Calculated properties

rev-vdW-DF2//r2SCAN+rVV10 gives the reaction Mo(NtBu)2(NMe2)2 → Mo(NtBu)(NMe2)2* + NtBu* (Mo(NtBu)2(NMe2)2 = bis(tert-butylimido)bis(dimethylamido)molybdenum) on clean (110) facet of Mo (1.54 nm² of surface per supercell) (remark: not checked against measurements) a reaction energy to the adsorbed products, relative to the separated reactants of -5.48 eV.

optB88-vdW//rev-vdW-DF2 gives cleavage of iodine from surface-bound AlFI, with AlF and I both staying adsorbed, on Al3Ti(110) terminated by aluminum (remark: this method puts whole depositions too far uphill) a ΔE_rxn (species adsorbed separately) of 0.31 eV.